Computed values

Compound	Symmetry	Method	Result
cubic TiTc2Sb	Fm-3m	r2SCAN+rVV10	net spin moment 0.00 Bohr magnetons per atom
LiBC4N4	P-43m	r2SCAN+rVV10	net spin moment 0.00 Bohr magnetons per atom
CsCuHfSe3	Cmcm	r2SCAN+rVV10	cell volume per atom 26.1 Å³ per atom
cubic Sc4RuCu3	Im-3m	r2SCAN	shear modulus G 47 GPa; elastic modulus 123 GPa